Computed values

AlGeSe (R3̄m, No. 166) by r2SCAN+D4 -> formation energy -0.58 eV per atom
RbNa₂PO₄ (Pmn2₁, No. 31) by DFT (r2SCAN) -> formation energy -2.36 eV per atom
Cu₃AlGeS₅ (P2₁, No. 4) by DFT (r2SCAN) -> formation energy -0.61 eV per atom
Na₂FeRhO₄ (P2/m, No. 10) by r2SCAN+U -> formation energy -1.61 eV per atom